Simulation summary

Within ωB97M-V//ωB97X-D3(BJ), the gas-phase dissociation Ag(PF3) → Ag + PF3 (remark: not checked against measurements) is found to have a D_0 of 0.04 eV.